First-principles data

PBEsol run on RuAl (Pm-3m), randomly placed Mg atoms on Ru sites, 6.1 per 100 lattice sites, or 12% of the Ru sites finished: root-mean-square displacement of the atoms from their lattice sites = 0.12 Å, largest principal strain against the perfect crystal at equal volume (in any cell, uncertain by up to 2 points) = 0.4 %